{"formula": "non-crystalline In–Ga–Zn oxide with [In]:[Ga]:[Zn] = 1:1:4", "case": "O atom (neighbours Ga at 1.90 Å (which has 4 O), Ga at 1.91 Å (4 O), Zn at 1.95 Å (4 O), Zn at 2.27 Å (4 O); 1.59 Å from the defect) at an O vacancy (charge +2; the missing O was bonded to 1 In, 1 Ga and 2 Zn; nearest metals Zn at 2.1 Å, Zn at 2.3 Å, Ga at 2.3 Å, In at 2.6 Å and Ga at 2.9 Å), broadened by 1 eV, energy scale aligned to the experimental peak of ZnO", "xc": "r2SCAN with a full core hole", "remark": "such values missed their lab check; a learned potential made the glass", "onset of the O K-edge absorption (where the cross-section reaches 0.25 Mb) [eV]": 532.95, "centroid of the O K-edge absorption (over 528 to 548 eV) [eV]": 538.64, "peak energy of the O K-edge absorption (1st of 2 peaks) [eV]": 536.2, "peak energy of the O K-edge absorption (2nd of 2 peaks) [eV]": 545.0}
{"formula": "non-crystalline In–Ga–Zn oxide with [In]:[Ga]:[Zn] = 3:1:1", "case": "O atom (bonded to 2 In and 1 Ga at 1.79 to 2.08 Å), defect-free quenched configuration #8", "xc": "HSE06 on r2SCAN geometries", "remark": "such values missed their lab check; a learned potential made the glass", "quadrupole coupling C_Q of ¹⁷O [MHz]": 5.22}
{"formula": "the reaction Si2H6* → SiH3SiH2* + H* on Mo(321) precovered with 10.8 F per nm²", "case": "1.11 nm² cell", "xc": "harmonic transition-state theory on optB88-vdW//rev-vdW-DF2", "remark": "the same calculation in rev-vdW-DF2 missed its lab check on clean surfaces' barriers; the saddle is mainly another motion than the bond's breaking", "log10 of the reaction probability per collision from the gas (300 °C, if the layer doesn't block it)": 0.0}
{"formula": "the reaction Cu(Me-amd)* → Cu(CH3NC(CH3)NCH2)* + H* on Al-terminated θ-CuAl2(001) precovered with 6.2 C2H5 per nm²", "case": "1.46 nm² cell, Me-amd: N,N'-dimethylacetamidinate", "xc": "harmonic transition-state theory on RPBE//rev-vdW-DF2", "remark": "the surface itself rearranges; the layer rearranges into a higher form than its reference, and a lower one may exist; the layer has a lower arrangement that the search missed; may be too fast, as any rise to the separated fragments isn't counted; the reactant is unbound in this method, so this means little", "log10 of the forward rate constant in s⁻¹ (200 °C)": -3.4, "log10 of the forward rate constant in s⁻¹ (300 °C)": -0.6, "log10 of the forward rate constant in s⁻¹ (400 °C)": 1.4}
{"formula": "IrSi", "sg": "Pnma", "case": "Li_i migration, c > a > b", "xc": "r2SCAN meta-GGA", "Bader charge of Li (in the lowest state) [e]": 0.80, "magnetic moment of Li (in the lowest state) [μB]": 0, "relaxation volume (in the lowest state) [Å³]": 7.2, "shortest Li-Si distance (in the lowest state) [Å]": 2.18, "shortest Li-Ir distance (in the lowest state) [Å]": 2.42}
{"formula": "amorphous In-Zn oxide (In:Zn = 1:5)", "case": "Zn atom (bonded to 3 O and 1 H; to 4 O without the defect; 1.78 Å from the defect) at an O vacancy holding one H (charge -1; as H on metal; the missing O was bonded to 4 Zn; nearest metals Zn at 1.9 Å, Zn at 1.9 Å, Zn at 2.0 Å, Zn at 2.5 Å and In at 3.0 Å)", "xc": "HSE06 on r2SCAN geometries", "remark": "such values missed their lab check; a learned potential made the glass; it may ionize in a larger cell; metals trap two of the electrons, and in HSE06 such forms are almost never as stable as charge +1", "quadrupole coupling C_Q of ⁶⁷Zn [MHz]": 23.5}
{"formula": "fluorinated wurtzite ZnO(10-10) slab, 11.9 F per nm²", "case": "B atom (in B2H6; bonded to 4 H) of reacted B2H6 (rearranged), adsorbed at an areal density of 0.75/nm²", "xc": "r2SCAN+rVV10", "remark": "the surface is metastable, as it has a lower form; other products may be lower", "shortest bond length B-H [Å]": 1.19, "longest bond length B-H [Å]": 1.30, "height above the adsorbate-free surface's top heavy atom [Å]": 0.4}
{"formula": "w-InN", "case": "point defect Fe_i, charge state +2, 4 unpaired electrons, free-carrier scattering neglected, defect concentration 1 × 10²⁰ cm⁻³, directionally averaged", "xc": "PBEsol (partly with r2SCAN force constants) + T-matrix and Boltzmann transport", "remark": "the same calculation in r2SCAN missed its lab check on dopants that give free carriers; the defect's scattering is probably a little low; leaves out scattering by the defect's spin or reorientation; the host's gap nearly or wholly closes in this functional", "reduction of the lattice thermal conductivity at 300 K [%]": 55, "added thermal resistivity at 300 K [m K/kW]": 11}
{"formula": "gaseous AuCl", "case": "name: gold monochloride", "xc": "PBE0-D3(BJ)//ωB97X-D3(BJ)", "adiabatic electron affinity [eV]": 2.11}
{"formula": "zinc blende AsGa", "case": "point defect W_Ga, charge +1, spin 1, about Td symmetry, nucleus: As with 4 Ga at 2.45 to 2.46 Å, 4.72 Å from the atom with the most spin, mean of 12 alike", "xc": "HSE06 hybrid DFT", "remark": "the isotropic part lacks core polarization; in a test radical the isotropic part was over 25% off the all-electron value", "isotropic ⁷⁵As hyperfine coupling a [MHz]": 2.20, "axial ⁷⁵As hyperfine coupling b (A∥ = a + 2b) [MHz]": 0.39}
{"formula": "monoclinic HfO2", "sg": "P21/c", "case": "W on Hf's site next to a vacancy of O, charge 0, spin 1, on the O site with 4 Hf at a mean 2.20 Å, about C1 symmetry, nucleus: W with 6 O at 2.06 to 2.19 Å, part of the defect and with the most spin", "xc": "PBEsol on HSE06 geometries", "remark": "transition-metal guests' couplings missed their lab check; the orbital term is left out, and may be large; the isotropic part lacks core polarization", "axial ¹⁸³W hyperfine coupling b (A∥ = a + 2b) [MHz]": 8.53}
{"formula": "OH-terminated α-cristobalite SiO2(101) with 4.9 single Si-OH groups per nm²", "case": "band of the Mo-Cl stretch of Cl bonded to Mo (mixed with the skeletal bend at Mo bonded to three Cl and two O; one mode per cell) at the reacting site before the step O-MoOCl3* + H2S → O-MoOCl2(SH)* + HCl (earlier: MoOCl4 binds at O-H and loses Cl as HCl), in-plane cell area of 1.6 nm²", "xc": "rev-vdW-DF2", "remark": "such values missed their lab check in r2SCAN+rVV10; less sure, as it couples to atoms that were held", "harmonic wavenumber [cm-1]": 311}
{"formula": "zinc blende CSi", "case": "C_Si–H_i center, 3C polytype, charge 0, spin 1/2, about C3v symmetry, nucleus: Si with 4 C at 1.88 to 1.90 Å, 2.63 Å from the atom with the most spin, mean of 3 alike", "xc": "DD-PBE0 on HSE06 geometries", "net spin on the atom (in its Voronoi cell) [electrons]": 0.031}
{"formula": "Ti5Si3", "sg": "P63/mcm", "case": "interstitial Br, under 1 bar each of HBr and H2, if no compound forms", "xc": "PBEsol on rescaled r2SCAN geometries", "remark": "not checked against measurements", "log10 of the solubility in Br atoms per host atom (100 °C)": -5.4, "log10 of the solubility in Br atoms per host atom (400 °C)": -5.8, "log10 of the solubility in Br atoms per host atom (800 °C)": -5.9}
{"formula": "HfZrO4", "sg": "Pc", "case": "Al on Zr's site next to Ga on Hf's site, polar orthorhombic phase, Hf and Zr in alternate (001) planes, charge -1, spin 1/2, about C1 symmetry, nucleus: O with 1 Al at 1.98 Å, 1 Zr at 2.02 Å and 1 Hf at 2.10 Å, 2.52 Å from the atom with the most spin", "xc": "DD-PBE0 on HSE06 geometries", "remark": "this charge is never the stable one", "isotropic ¹⁷O hyperfine coupling a [MHz]": -11.7, "axial ¹⁷O hyperfine coupling b (A∥ = a + 2b) [MHz]": -10.4, "quadrupole coupling eQVzz/h of ¹⁷O [MHz]": -1.48, "net spin on the atom (in its Voronoi cell) [electrons]": 0.059}
{"formula": "wurtzite ZnO with Na on 25% of the cation sites and In on 25% of the cation sites", "case": "stress-free, one quasi-random Zn24Na12In12O48 cell, single domain", "xc": "HSE06 hybrid DFT", "remark": "the same calculation in r2SCAN+rVV10 missed its lab check; functionals disagree widely", "piezoelectric constant d33,f of a clamped film (along c) [pm/V]": 18.31}
{"formula": "borophosphosilicate glass with three B and two P to 14 Si (modelled as Si28B6P4O75)", "case": "reaction P=O + HCl → P(Cl)-OH of one molecule with one P=O bond, at one 1.45 Å bond picked as typical, with the attacked P bonded to O at 1.45, O at 1.57, O at 1.57 and O at 1.58 Å, and the double bond's O to 1 P", "xc": "r2SCAN+rVV10", "remark": "this method missed its lab check on reaction energies; the glass is a bond-switching model", "reaction energy (from the free gas and the empty glass, negative if favourable) [eV]": 0.77}
{"formula": "chlorinated α-Al2O3(0001), with 5.1 terminal Cl and 5.1 bridging OH per nm²", "case": "reaction O-H* + SiH(NMe2)3 → O-SiH(NMe2)2* + HNMe2 (first ligand exchange), 1.37 nm² cell", "xc": "r2SCAN+rVV10", "zero-point correction to the activation barrier (from an intermediate) [eV]": -0.06, "zero-point correction to the transition-state energy (relative to the separated reactants) [eV]": -0.01, "zero-point correction to the adsorption energy before reaction [eV]": 0.00, "zero-point correction to the reaction energy (from the separated reactants to the separated products) [eV]": -0.02}
{"formula": "Si0.5Ge0.5(100)-2×1:H (one per dimer atom) after H→Cl exchange at 1.6 per nm²", "case": "recoil ejection of SiCl from the surface, recoil group: whole SiCl, direction: outward normal, Si-Ge bonds to surface: 3, depth of group's Si below highest atom: 1.94 Å, cell: 1.22 nm², temperature: 0 K", "xc": "r2SCAN+rVV10 on r2SCAN geometries", "remark": "not checked against measurements", "frozen-atom removal energy (to take neutral SiCl far away with every atom frozen) [eV]": 6.07}
{"formula": "cassiterite (O2Sn)", "case": "point defect Pd_Sn, most stable configuration of each charge state", "xc": "HSE06 hybrid DFT", "remark": "the supercell may bias an open shell's anisotropy; not checked against measurements", "change in formation energy at a hydrostatic volume change of -1.5% (charge +1, Fermi level at the valence band top) [meV]": -87, "change in formation energy at a hydrostatic volume change of +1.5% (charge +1, Fermi level at the valence band top) [meV]": 78, "change in formation energy at -2% biaxial strain in the (001) plane (charge +1, Fermi level at the valence band top) [meV]": -235, "change in formation energy at +2% biaxial strain in the (001) plane (charge +1, Fermi level at the valence band top) [meV]": 186, "change in formation energy at -1% strain under uniaxial stress along [100] (charge +1, Fermi level at the valence band top) [meV]": -25, "change in formation energy at +1% strain under uniaxial stress along [100] (charge +1, Fermi level at the valence band top) [meV]": 18}
{"formula": "β-Si3N4(0001) with 6.0 NH2 and 6.0 NH per nm²", "case": "those unreacted N-H bonds that were held in place (18 per cell) around the step N-HfCl2(NH2)* + NH3 → N-HfCl(NH2)2* + HCl (earlier: HfCl4 binds at N-H and loses Cl as HCl, then NH3 replaces the grafted group's Cl with NH2, releasing HCl), 1.5 nm² cell", "xc": "finite-field PBEsol", "remark": "not checked against measurements; the product may have lower forms; each bond is taken as a local mode", "summed infrared intensity of their stretches (after the step, field normal to the surface) [km/mol]": 194}
{"formula": "amorphous In-Ga-Zn oxide (In:Ga:Zn = 3:2:1)", "case": "Zn atom (bonded to 4 O; 2.98 Å from the defect) at an O vacancy holding one H (charge +1; as H on metal; the missing O was bonded to 1 In, 2 Ga and 1 Zn; nearest metals Ga at 1.8 Å, In at 2.0 Å, Ga at 2.6 Å, Zn at 3.1 Å and Ga at 3.2 Å)", "xc": "r2SCAN meta-GGA", "remark": "not checked against measurements; a learned potential made the glass; without the cell's charged background, about 0.2 eV higher per unit of positive charge; with the core hole its sign may differ", "initial-state Zn 1s binding-energy shift (relative to its element's mean in the defect-free film) [eV]": 0.26, "initial-state Zn 1s binding-energy shift (relative to the same atom without the defect) [eV]": 0.31}
{"formula": "elementary step Al(C2H5)3* + RuCl4* → Al(C2H5)3Cl* + RuCl3* on Al/Ru-terminated RuAl(110)", "xc": "harmonic transition-state theory on rev-vdW-DF2", "remark": "this method missed its lab check on barriers; a bond is so stretched that an adsorbate may be little more than its pieces; close to its periodic image, so may depend on the cell's size; the path's real top is probably higher; only an estimate, as no saddle converged; further bonds break past the saddle", "log10 of the backward rate constant in s⁻¹ (300 °C, per site at unit coverages)": 5.4}
{"formula": "AlH2(CH3O)* → AlH(CH3O)* + H* step on Al-terminated D0₂₃-ZrAl3(110)", "xc": "r2SCAN+rVV10//rev-vdW-DF2", "remark": "this method puts whole depositions too far uphill", "reaction energy (each species adsorbed separately) [eV]": 0.16}